reduced-density amorphous InGaZnO4 (ρ = 5.53 g cm⁻³), O atom (bonded to 2 In and 1 Ga; 2.78 Å from the defect) at an O vacancy holding one H (charge -1; as H on metal; the missing O was bonded to 3 In and 1 Ga; nearest metals Zn at 1.4 Å, In at 1.8 Å, In at 2.3 Å, Ga at 3.0 Å and Ga at 3.5 Å) / r2SCAN meta-GGA (remark: not checked against measurements; a learned potential made the glass; metals trap two of the electrons, and in HSE06 such forms are almost never as stable as charge +1; includes a lasting rearrangement of the glass; without the cell's charged background, about 0.2 eV higher per unit of positive charge; with the core hole its sign may differ) / O 1s XPS binding energy shift (initial-state approximation) referenced to the mean of all O sites in the defect-free film -0.16 eV / O 1s BE shift (initial state only, same atom, defective minus pristine) 0.07 eV